Computed values

Crystal  Case  Method  Remark  Result
In-doped Si$_3$Ge (P-4m2, 1.5×10²¹ cm⁻³, 4.17% of Si sites substituted)  ordered alloy, periodic array of neutral dopants, site beside 2 Si and 2 Ge, at the undoped r2SCAN lattice, site symmetry mm2  r2SCAN  not checked against measurements; another form is close in energy, and other methods may prefer it  avg. NN bond length at the In atom 2.536 Å; minimum nearest-neighbor bond length d$_{min}$ of In 2.520 Å; max. In NN distance 2.552 Å; off-centre displacement of indium 0.02 Å; mean nearest-neighbour distance at the substitution site in the pristine host 2.379 Å; mean normal strain (ε$_{xx}$ + ε$_{yy}$ + ε$_{zz}$)/3 on freeing the cell 0.589 %
zinc-blende SiC (3C, F-43m) containing 4.5×10²⁰ In atoms/cm³ in place of 0.926% of the C atoms  periodic array of neutral dopants, at the undoped r2SCAN lattice, site symmetry -43m  r2SCAN  not checked against measurements  avg. NN bond length at the In atom 2.292 Å; off-centre displacement of indium 0.00 Å; magnetic moment per impurity atom 1 μB; mean nearest-neighbour distance at the substitution site in the pristine host 1.887 Å
4H-SiC (P63mc) with In on 2.08% of the Si sites (1.0×10²¹ cm⁻³)  periodic array of neutral dopants, site beside 4 C (hexagonal), at the undoped r2SCAN lattice, site symmetry 3m  r2SCAN  not checked against measurements; another form is close in energy, and other methods may prefer it  avg. NN bond length at the In atom 2.125 Å; minimum nearest-neighbor bond length d$_{min}$ of In 2.121 Å; max. In NN distance 2.126 Å; off-centre displacement of indium 0.01 Å; mean nearest-neighbour distance at the substitution site in the pristine host 1.888 Å; mean normal strain (ε$_{xx}$ + ε$_{yy}$ + ε$_{zz}$)/3 on freeing the cell 0.353 %